Computed values

| crystal | space group | case | functional | remark | maximum zone-center phonon frequency (no LO-TO splitting) [1/cm] |
|---|---|---|---|---|---|
| monoclinic ZnAsS₃ | #12 | +1.5% biaxial (001) strain at constant perpendicular cell length | r2SCAN+D3(BJ) | without LO-TO splitting | 414 |